DFT results

compound, space group, method, formation enthalpy [eV per atom]
Zn7Be8OsS16, P1, r2SCAN meta-GGA, -0.91
C5H4O2N4, P-1, r2SCAN+rVV10, -0.04